Relaxed structures from a DFT study of In on B's site at the B core of the 90° Shockley partial in BAs (F-43m)

They can include metastable forms and reference structures, such as a clean host or a free molecule. Learned potentials proposed many of the starting structures, and made any amorphous part.

The defect in the dipole's cell (As288B287In, charge -2), relaxed in r2SCAN:
576
Lattice="16.5858 -16.6472 0.0114 18.557 16.6472 -0.0169 0 0 13.5337" pbc="T T T"
As 17.326 -14.207 0.028
B 19.234 -13.492 0.025
As 13.287 -11.458 0.021
As 19.15 -11.422 0.018
B 15.239 -10.746 0.022
B 21.061 -10.694 0.012
As 9.284 -8.692 0.02
As 15.208 -8.665 0.018
As 21.034 -8.647 0.009
B 11.265 -7.982 0.006
B 17.164 -7.968 0.016
As 17.188 -5.892 0.016
As 22.975 -5.928 0.003
B 24.912 -5.296 0.019
B 7.206 -5.222 0.021
B 13.286 -5.191 0.014
B 19.146 -5.199 0.012
As 24.939 -3.272 0.021
As 6.901 -3.168 0.032
As 30.62 -3.19 0.018
As 13.379 -3.104 0.015
As 19.232 -3.126 0.015
B 26.845 -2.593 0.033
B 3.193 -2.427 0.031
B 15.379 -2.421 0.014
B 21.191 -2.44 0.008
As 21.363 -0.365 0.001
As 32.306 -0.373 0.018
As 15.575 -0.343 0.026
B 17.555 0.349 0.011
B 30.34 0.285 0.042
B 0.989 0.353 0.04
As 17.788 2.421 0.012
As 29.987 2.359 0.025
As 6.45 2.552 0.005
As 12.056 2.551 0.02
B 25.816 2.984 0.005
B 19.776 3.112 0.01
B 31.93 3.114 0.016
B 13.995 3.176 0.007
As 25.844 5.108 0.003
As 14.073 5.23 0.005
As 19.881 5.184 0.009
B 27.84 5.828 0.007
B 16.016 5.905 0.005
B 21.863 5.86 0.011
As 21.89 7.938 0.009
As 16.048 7.967 0.005
B 23.853 8.617 0.011
B 12.189 8.652 0.005
B 17.989 8.66 0.004
As 12.177 10.692 0.015
As 17.968 10.732 0.004
As 23.828 10.699 0.008
B 14.094 11.4 0
B 19.906 11.43 0.005
As 19.822 13.508 0.007
B 15.926 14.188 0.004
As 2.984 -0.334 0.067
B 6.659 0.486 0.07
B 11.592 0.559 0.298
B 9.93 0.621 0.985
As 9.329 2.586 1.539
B 7.359 5.981 1.643
As 14.41 -14.222 1.716
B 16.333 -13.504 1.718
As 16.239 -11.433 1.712
As 22.032 -11.375 1.699
B 12.26 -10.799 1.712
B 18.172 -10.73 1.709
As 12.245 -8.692 1.708
As 18.14 -8.66 1.706
As 23.931 -8.639 1.677
B 8.293 -7.974 1.713
B 14.219 -7.981 1.713
B 20.078 -7.957 1.703
B 25.876 -7.997 1.694
As 25.875 -5.972 1.7
As 14.246 -5.888 1.715
As 20.097 -5.895 1.704
As 8.295 -5.846 1.709
B 27.795 -5.281 1.721
B 10.335 -5.21 1.711
B 16.224 -5.198 1.712
B 22.042 -5.216 1.696
As 22.109 -3.151 1.699
As 27.791 -3.238 1.731
As 16.314 -3.118 1.718
B 24.056 -2.497 1.702
B 29.687 -2.507 1.714
B 12.499 -2.384 1.747
B 18.293 -2.426 1.709
As 29.375 -0.47 1.717
As 24.172 -0.405 1.691
As 18.46 -0.35 1.713
B 20.439 0.341 1.698
B 33.24 0.341 1.699
B 14.693 0.361 1.731
As 26.744 2.28 1.728
As 14.896 2.439 1.703
As 20.73 2.408 1.702
As 3.633 2.462 1.712
B 28.875 2.96 1.707
B 16.858 3.125 1.704
B 22.769 3.073 1.7
B 5.5 3.225 1.697
B 11.185 3.325 1.683
As 28.83 5.098 1.7
As 16.96 5.197 1.699
As 22.852 5.159 1.701
As 11.209 5.325 1.688
B 24.86 5.816 1.709
B 13.144 5.948 1.694
B 18.922 5.888 1.699
As 24.875 7.937 1.701
As 13.159 7.984 1.696
As 18.958 7.963 1.698
B 15.088 8.667 1.695
B 20.916 8.654 1.699
As 15.067 10.722 1.694
As 20.897 10.738 1.701
B 16.989 11.424 1.695
B 22.848 11.445 1.704
As 16.91 13.492 1.693
B 18.82 14.2 1.698
As 18.617 16.292 1.701
As 4.18 -3.107 1.755
B 6.107 -2.37 1.771
As 12.73 -0.293 1.776
B 26.182 0.259 1.783
B 3.954 0.381 1.775
As 10.536 -3.148 1.859
As 6.013 -0.254 1.862
As 9.839 -0.243 3.027
B 30.376 0.291 3.341
B 8.345 3.297 3.253
As 8.327 5.316 3.314
As 17.332 -14.206 3.41
B 19.238 -13.488 3.411
As 13.292 -11.46 3.403
As 19.152 -11.422 3.401
B 15.242 -10.748 3.403
B 21.068 -10.706 3.396
As 9.283 -8.701 3.405
As 15.212 -8.669 3.402
As 21.039 -8.653 3.393
B 11.267 -8 3.413
B 17.167 -7.97 3.399
B 22.97 -7.969 3.375
As 11.288 -5.905 3.411
As 17.191 -5.895 3.4
As 22.977 -5.931 3.384
B 24.918 -5.304 3.383
B 13.278 -5.181 3.416
B 19.148 -5.199 3.396
B 7.306 -5.119 3.406
As 24.936 -3.283 3.384
As 30.636 -3.195 3.394
As 19.234 -3.127 3.397
As 7.294 -2.983 3.394
B 3.157 -2.436 3.425
B 15.388 -2.413 3.433
B 21.192 -2.442 3.392
B 9.446 -2.314 3.361
As 21.344 -0.367 3.388
As 32.34 -0.371 3.391
As 2.962 -0.34 3.421
B 23.296 0.291 3.377
B 0.993 0.355 3.401
B 11.783 0.397 3.441
B 17.55 0.354 3.425
As 23.713 2.35 3.412
As 17.792 2.426 3.4
As 29.995 2.36 3.381
As 12.024 2.486 3.37
As 6.466 2.568 3.39
B 25.822 2.98 3.441
B 13.974 3.144 3.391
B 19.783 3.117 3.394
B 31.938 3.114 3.385
As 25.845 5.104 3.42
As 14.061 5.211 3.385
As 19.889 5.194 3.391
B 27.841 5.822 3.396
B 16.009 5.893 3.389
B 21.876 5.876 3.39
B 10.251 5.978 3.374
As 10.253 8.001 3.383
As 16.043 7.958 3.386
As 21.91 7.966 3.389
B 12.193 8.655 3.387
B 17.985 8.654 3.389
B 23.888 8.664 3.389
As 12.184 10.693 3.392
As 17.964 10.725 3.388
As 23.882 10.776 3.388
B 14.102 11.398 3.392
B 19.899 11.425 3.391
As 19.803 13.5 3.398
B 15.94 14.187 3.387
As 13.391 -3.079 3.452
B 26.839 -2.594 3.452
As 15.553 -0.335 3.453
As 26.613 -0.59 3.652
B 6.918 0.568 3.691
B 8.564 0.556 4.401
As 24.284 -0.545 4.941
As 9.185 2.526 4.923
As 29.54 -0.405 5.046
B 7.368 5.97 5.029
As 14.407 -14.228 5.099
B 16.332 -13.509 5.102
As 16.239 -11.437 5.096
As 22.037 -11.38 5.09
B 12.291 -10.772 5.098
B 18.172 -10.733 5.093
As 12.266 -8.687 5.095
As 18.14 -8.663 5.09
As 23.936 -8.639 5.063
B 8.291 -7.977 5.094
B 14.231 -7.975 5.095
B 20.077 -7.961 5.083
B 25.874 -7.976 5.081
As 8.292 -5.852 5.094
As 14.257 -5.889 5.097
As 20.097 -5.902 5.085
As 25.876 -5.945 5.087
B 27.813 -5.297 5.1
B 16.236 -5.198 5.095
B 22.039 -5.226 5.075
B 10.282 -5.142 5.081
As 27.805 -3.266 5.116
As 22.103 -3.176 5.077
As 4.217 -3.123 5.092
As 16.342 -3.12 5.104
As 10.299 -3.011 5.091
B 24.042 -2.557 5.067
B 29.672 -2.502 5.079
B 6.158 -2.371 5.088
B 12.359 -2.351 5.134
B 18.316 -2.424 5.096
As 18.495 -0.348 5.102
B 20.47 0.346 5.088
B 33.271 0.34 5.078
B 3.844 0.371 5.124
As 26.997 2.328 5.124
As 14.882 2.442 5.094
As 20.731 2.416 5.088
As 3.637 2.463 5.09
B 16.856 3.123 5.089
B 22.753 3.091 5.085
B 28.967 3.071 5.088
B 5.519 3.221 5.089
B 11.125 3.18 5.057
As 11.173 5.24 5.06
As 16.96 5.198 5.083
As 22.848 5.174 5.084
As 28.885 5.157 5.083
B 24.849 5.846 5.09
B 13.118 5.905 5.074
B 18.925 5.887 5.083
As 13.144 7.956 5.075
As 18.961 7.963 5.081
As 24.873 7.955 5.084
B 15.082 8.643 5.077
B 20.921 8.654 5.082
As 15.069 10.698 5.074
As 20.901 10.736 5.08
B 16.989 11.417 5.08
B 22.854 11.441 5.08
As 16.916 13.488 5.079
B 18.826 14.198 5.088
As 18.652 16.293 5.088
As 5.796 -0.285 5.171
As 12.496 -0.258 5.245
B 27.573 0.289 5.215
B 14.576 0.372 5.153
As 8.674 -0.266 6.411
B 9.14 -2.332 6.679
As 21.438 -0.371 6.743
B 23.473 0.298 6.716
B 30.419 0.291 6.741
As 23.755 2.364 6.746
B 8.343 3.265 6.655
As 8.319 5.295 6.712
B 10.247 5.955 6.748
As 17.334 -14.207 6.796
B 19.241 -13.492 6.792
As 13.296 -11.465 6.787
As 19.155 -11.42 6.784
B 15.245 -10.748 6.789
B 21.068 -10.691 6.774
As 9.286 -8.69 6.786
As 15.216 -8.668 6.785
As 21.043 -8.638 6.773
B 11.264 -7.981 6.774
B 17.171 -7.969 6.783
B 22.977 -7.945 6.754
As 11.281 -5.871 6.76
As 17.198 -5.893 6.783
As 22.993 -5.901 6.767
B 7.258 -5.173 6.784
B 13.276 -5.182 6.781
B 19.157 -5.196 6.779
B 24.939 -5.249 6.779
As 24.976 -3.2 6.787
As 30.639 -3.219 6.759
As 7.191 -3.078 6.781
As 13.365 -3.092 6.784
As 19.255 -3.123 6.781
B 26.92 -2.584 6.828
B 3.214 -2.43 6.8
B 15.379 -2.416 6.783
B 21.219 -2.441 6.772
As 32.365 -0.377 6.764
As 2.997 -0.337 6.842
As 15.581 -0.339 6.797
B 1.006 0.352 6.816
B 6.738 0.397 6.843
B 17.568 0.352 6.784
As 17.795 2.425 6.781
As 30.003 2.362 6.784
As 6.488 2.496 6.771
As 12.059 2.556 6.79
B 25.833 3.006 6.772
B 19.786 3.116 6.78
B 31.945 3.111 6.781
B 13.997 3.181 6.776
As 25.852 5.122 6.768
As 14.073 5.232 6.772
As 19.889 5.191 6.777
B 27.845 5.834 6.77
B 16.017 5.907 6.773
B 21.874 5.87 6.778
As 10.25 7.986 6.754
As 16.049 7.967 6.772
As 21.905 7.957 6.776
B 12.192 8.639 6.768
B 23.876 8.65 6.777
B 17.991 8.661 6.772
As 12.184 10.674 6.775
As 17.972 10.731 6.772
As 23.858 10.748 6.774
B 14.103 11.378 6.759
B 19.911 11.431 6.774
As 19.834 13.507 6.776
B 15.937 14.178 6.764
As 27.225 -0.583 7.052
B 11.601 0.572 7.067
B 9.948 0.569 7.766
As 10.311 -3.007 8.329
As 29.477 -0.552 8.337
As 9.32 2.554 8.289
As 23.929 -8.628 8.437
B 10.288 -5.136 8.42
B 5.508 3.214 8.448
B 11.174 3.312 8.449
B 7.354 5.994 8.396
As 14.412 -14.225 8.484
B 16.335 -13.506 8.485
As 16.241 -11.434 8.479
As 22.035 -11.38 8.454
B 12.265 -10.804 8.472
B 18.174 -10.729 8.474
As 12.25 -8.701 8.462
As 18.144 -8.659 8.472
B 8.294 -7.971 8.479
B 14.222 -7.982 8.473
B 20.083 -7.952 8.467
B 25.873 -7.991 8.456
As 25.874 -5.963 8.466
As 14.25 -5.888 8.472
As 20.107 -5.889 8.469
As 8.294 -5.844 8.47
B 27.811 -5.328 8.489
B 16.231 -5.197 8.472
B 22.054 -5.205 8.463
As 27.812 -3.31 8.518
As 4.239 -3.103 8.494
As 16.336 -3.115 8.469
As 22.133 -3.138 8.469
B 29.703 -2.578 8.457
B 24.085 -2.48 8.478
B 6.202 -2.361 8.514
B 12.41 -2.354 8.45
B 18.315 -2.424 8.467
As 18.502 -0.351 8.472
As 24.26 -0.398 8.464
As 12.732 -0.281 8.535
B 20.51 0.339 8.46
B 33.237 0.339 8.467
B 3.964 0.379 8.542
B 14.696 0.367 8.495
As 26.747 2.31 8.504
As 14.899 2.443 8.47
As 20.752 2.408 8.465
As 3.638 2.46 8.476
B 28.877 2.97 8.468
B 16.861 3.128 8.471
B 22.79 3.067 8.467
As 28.834 5.106 8.462
As 16.962 5.2 8.466
As 22.861 5.159 8.466
As 11.201 5.316 8.455
B 24.863 5.827 8.474
B 13.139 5.94 8.461
B 18.926 5.892 8.466
As 24.879 7.948 8.467
As 13.157 7.976 8.464
As 18.962 7.967 8.465
B 15.086 8.661 8.463
B 20.923 8.661 8.466
As 15.067 10.716 8.463
As 20.906 10.744 8.467
B 16.988 11.42 8.462
B 22.862 11.455 8.468
As 16.908 13.487 8.457
B 18.816 14.198 8.46
As 18.617 16.289 8.472
As 6.03 -0.255 8.637
B 26.234 0.283 8.577
As 9.845 -0.227 9.807
B 9.441 -2.304 10.016
B 8.328 3.332 9.987
B 11.267 -7.993 10.14
B 22.969 -7.964 10.14
As 11.286 -5.894 10.117
As 13.393 -3.075 10.145
As 32.282 -0.382 10.13
B 30.257 0.295 10.124
As 29.97 2.369 10.149
As 12.025 2.486 10.137
As 8.319 5.338 10.064
B 10.248 5.982 10.136
As 10.251 8.004 10.147
As 19.803 13.501 10.147
As 17.328 -14.206 10.176
B 19.235 -13.486 10.173
As 13.286 -11.463 10.167
As 19.151 -11.421 10.165
B 15.239 -10.751 10.168
B 21.066 -10.703 10.153
As 9.285 -8.695 10.165
As 15.211 -8.67 10.165
As 21.039 -8.65 10.155
B 17.167 -7.97 10.163
As 17.194 -5.894 10.163
As 22.979 -5.924 10.154
B 24.917 -5.292 10.154
B 13.278 -5.177 10.161
B 19.153 -5.197 10.16
B 7.309 -5.114 10.172
As 24.95 -3.264 10.166
As 30.629 -3.199 10.179
As 19.245 -3.124 10.161
As 7.301 -2.976 10.181
B 26.864 -2.598 10.198
B 3.16 -2.434 10.16
B 15.392 -2.412 10.154
B 21.207 -2.437 10.161
As 21.402 -0.365 10.172
As 2.955 -0.338 10.184
As 15.563 -0.335 10.203
B 23.385 0.289 10.188
B 0.983 0.355 10.169
B 11.791 0.399 10.21
B 17.564 0.353 10.178
As 17.798 2.425 10.161
As 23.731 2.353 10.189
As 6.454 2.594 10.154
B 25.821 3.003 10.214
B 13.974 3.145 10.158
B 19.79 3.115 10.155
B 31.928 3.106 10.15
As 25.846 5.117 10.185
As 14.061 5.212 10.153
As 19.892 5.193 10.155
B 27.842 5.829 10.161
B 16.009 5.894 10.156
B 21.879 5.874 10.155
As 16.042 7.96 10.155
As 21.912 7.966 10.154
B 12.195 8.645 10.158
B 17.984 8.655 10.156
B 23.89 8.666 10.157
As 12.185 10.675 10.17
As 17.963 10.727 10.155
As 23.884 10.779 10.156
B 14.097 11.392 10.161
B 19.898 11.425 10.154
B 15.931 14.182 10.15
As 26.645 -0.586 10.348
B 6.909 0.602 10.441
B 8.556 0.656 11.122
As 10.512 -3.121 11.582
As 9.179 2.599 11.653
As 12.261 -8.673 11.848
As 23.933 -8.639 11.829
B 20.074 -7.964 11.85
B 25.872 -7.979 11.846
B 10.323 -5.192 11.8
B 22.034 -5.228 11.847
As 4.17 -3.122 11.834
B 6.08 -2.365 11.838
B 12.45 -2.371 11.838
B 20.461 0.345 11.847
B 33.205 0.337 11.847
B 5.499 3.25 11.848
B 11.127 3.196 11.818
As 16.959 5.196 11.848
As 11.177 5.252 11.826
B 13.121 5.911 11.844
B 18.924 5.884 11.847
B 7.364 5.973 11.791
As 13.145 7.96 11.848
As 18.958 7.96 11.846
B 15.081 8.65 11.847
B 20.916 8.648 11.847
As 15.064 10.708 11.849
As 20.895 10.731 11.844
B 16.985 11.422 11.846
B 22.844 11.435 11.843
As 16.908 13.495 11.848
B 18.822 14.2 11.846
As 18.618 16.292 11.845
As 14.389 -14.227 11.867
B 16.322 -13.512 11.867
As 16.232 -11.439 11.863
As 22.027 -11.364 11.852
B 12.284 -10.764 11.859
B 18.168 -10.735 11.859
As 18.136 -8.664 11.856
B 8.292 -7.974 11.861
B 14.228 -7.971 11.855
As 25.869 -5.952 11.855
As 14.254 -5.885 11.852
As 20.093 -5.903 11.852
As 8.294 -5.848 11.858
B 27.804 -5.297 11.868
B 16.232 -5.197 11.854
As 27.786 -3.267 11.883
As 22.1 -3.173 11.853
As 16.327 -3.12 11.853
B 24.04 -2.56 11.86
B 29.649 -2.497 11.863
B 18.306 -2.425 11.853
As 24.303 -0.538 11.877
As 29.459 -0.411 11.866
As 5.777 -0.263 11.926
As 18.491 -0.35 11.858
B 27.526 0.299 11.918
B 3.83 0.38 11.882
B 14.584 0.368 11.911
As 26.985 2.334 11.879
As 14.884 2.438 11.857
As 20.727 2.414 11.852
As 3.626 2.47 11.854
B 16.856 3.121 11.851
B 22.747 3.09 11.853
B 28.953 3.076 11.861
As 22.845 5.17 11.852
As 28.88 5.161 11.85
B 24.847 5.844 11.858
As 24.87 7.951 11.852
As 12.511 -0.272 11.998
As 8.565 0.037 13.125
B 8.333 3.279 13.424
B 22.967 -7.966 13.526
As 11.295 -5.878 13.526
In 9.209 -2.293 13.497
As 26.616 -0.582 13.51
B 23.335 0.29 13.509
As 23.716 2.349 13.523
As 8.317 5.303 13.48
B 10.248 5.96 13.515
As 10.251 7.989 13.521
